{"compound": "Ta(110)/CaMg₂As₂(0001) interface, fit 3", "method": "r²SCAN+rVV10 with HSE06 band edges", "remark": "this method failed a lab check: a barrier's change between two metals on one substrate", "φ_Bn [eV]": 0.415, "φ_Bp [eV]": 1.43}
{"compound": "Bi(0001)/SrMg₂As₂(0001) interface", "method": "r²SCAN+rVV10 with HSE06 band edges", "remark": "this method failed a lab check: a barrier's change between two metals on one substrate", "φ_Bn [eV]": 1.53, "φ_Bp [eV]": 0.327}
{"compound": "CuPd(110) on LaAlO3(10−14) (rhombohedral perovskite structure)", "method": "r²SCAN+rVV10 with HSE06 band edges", "φ_Bn [eV]": 1.91}
{"compound": "Ti₂CCl₂/1L-PtSe₂", "method": "r²SCAN+rVV10 with HSE06 band edges", "remark": "this method failed a lab check: a barrier's change between two contacts, against spectra", "φ_Bn [eV]": 0.632, "φ_Bp [eV]": 1.11}
{"compound": "Au(111)/K₃OI(100) interface", "method": "r²SCAN+rVV10 with HSE06 band edges", "remark": "this method failed a lab check: a barrier's change between two metals on one substrate", "φ_Bn [eV]": 1.18, "φ_Bp [eV]": 1.18}
{"compound": "Ti₂GaN(0001)/MgSiAs₂(110) interface, fit 2", "method": "r²SCAN+rVV10 with HSE06 band edges", "remark": "this method failed a lab check: a barrier's change between two metals on one substrate", "φ_Bn [eV]": 0.379, "φ_Bp [eV]": 1.38}
{"compound": "Hf(0001)/KLaS₂(0001) interface", "method": "r²SCAN+rVV10 with HSE06 band edges", "remark": "this method failed a lab check: a barrier's change between two metals on one substrate", "φ_Bn [eV]": 3.07, "φ_Bp [eV]": 0.378}
{"compound": "PdSi/Cd₂SeTe(001) interface", "method": "r²SCAN with HSE06 band edges", "remark": "this method failed a lab check: a barrier's change between two contacts on one III–V crystal; this method failed a lab check: a barrier's change between two nitrides or other such compounds on Si or Ge", "φ_Bn [eV]": 0.0460, "φ_Bp [eV]": 1.05}
{"compound": "Al(100)/cubic SrZrO₃(100) interface", "method": "r²SCAN+rVV10 with HSE06 band edges", "remark": "this method failed a lab check: a barrier's change between two metals on one substrate", "φ_Bn [eV]": 0.215, "φ_Bp [eV]": 4.63}
{"compound": "Fe(110)/rhombohedral GeTe(11-20) interface", "method": "r²SCAN+rVV10 with HSE06 band edges", "remark": "this method failed a lab check: a barrier's change between two metals on one substrate", "φ_Bn [eV]": 0.750}
{"compound": "Pt(110)/cubic ZnS(110) interface", "method": "r²SCAN+rVV10 with HSE06 band edges", "remark": "this method failed a lab check: a barrier's change between two metals on one substrate", "φ_Bn [eV]": 1.30, "φ_Bp [eV]": 2.11, "observed": "Pt on ZnS: Schottky barrier for electrons 1.84 eV (300 K, n-type; average where reported values spread)"}
{"compound": "thortveitite-structured Sc₂Si₂O₇(110)/Cr(110) interface", "method": "r²SCAN+rVV10 with HSE06 band edges", "φ_Bn [eV]": 1.45}
{"compound": "Ta(110)/SrGa₄O₇(001) interface", "method": "r²SCAN+rVV10 with HSE06 band edges", "remark": "this method failed a lab check: a barrier's change between two metals on one substrate", "φ_Bn [eV]": 0.251, "φ_Bp [eV]": 4.12}
{"compound": "Pd(001) on Ca-ended CaSnO3(010) (orthorhombic perovskite structure)", "method": "r²SCAN+rVV10 with HSE06 band edges", "φ_Bn [eV]": 1.18}
{"compound": "Sc₅Si₃/Si(111) interface", "method": "r²SCAN with HSE06 band edges", "φ_Bn [eV]": 0.167, "φ_Bp [eV]": 0.952}
{"compound": "VTc(111)/rhombohedral MoS₂(0001) interface", "method": "r²SCAN+rVV10 with HSE06 band edges", "remark": "this method failed a lab check: a barrier's change between two metals on one substrate", "φ_Bn [eV]": 0.623, "φ_Bp [eV]": 0.787}
{"compound": "Ti(0001)/BAs(111)B interface", "method": "r²SCAN+rVV10 with HSE06 band edges", "remark": "this method failed a lab check: a barrier's change between two metals on one substrate", "φ_Bn [eV]": 1.01, "φ_Bp [eV]": 0.743}
{"compound": "Zn(0001)/trigonal La₂O₃(0001) interface", "method": "r²SCAN+rVV10 with HSE06 band edges", "remark": "this method failed a lab check: a barrier's change between two metals on one substrate", "φ_Bn [eV]": 1.90, "φ_Bp [eV]": 3.37}
{"compound": "Cu₃Au(111)/CaAl₄O₇(100) interface", "method": "r²SCAN+rVV10 with HSE06 band edges", "remark": "this method failed a lab check: a barrier's change between two metals on one substrate", "φ_Bn [eV]": 2.47, "φ_Bp [eV]": 3.41}
{"compound": "LaPd₃(100)/Rb₂S₅(001) interface", "method": "r²SCAN+rVV10 with HSE06 band edges", "remark": "this method failed a lab check: a barrier's change between two metals on one substrate", "φ_Bn [eV]": 1.19, "φ_Bp [eV]": 1.57}
{"compound": "NbGe₂/Si(100) interface", "method": "r²SCAN with HSE06 band edges", "φ_Bn [eV]": 0.432, "φ_Bp [eV]": 0.687}
{"compound": "CuTe(001)/GaSb(110) interface", "method": "r²SCAN+rVV10 with HSE06 band edges", "remark": "this method failed a lab check: a barrier's change between two metals on one substrate", "φ_Bn [eV]": 0.802, "φ_Bp [eV]": -0.188}
{"compound": "Tl/In₂AsP(110) interface", "method": "r²SCAN with HSE06 band edges", "remark": "this method failed a lab check: a barrier's change between two contacts on one III–V crystal; this method failed a lab check: a barrier's change between two nitrides or other such compounds on Si or Ge", "φ_Bn [eV]": 0.0507, "φ_Bp [eV]": 0.700}
{"compound": "Ag(111)/ScTaO₄(010) interface", "method": "r²SCAN+rVV10 with HSE06 band edges", "remark": "this method failed a lab check: a barrier's change between two metals on one substrate", "φ_Bn [eV]": 1.62, "φ_Bp [eV]": 4.17}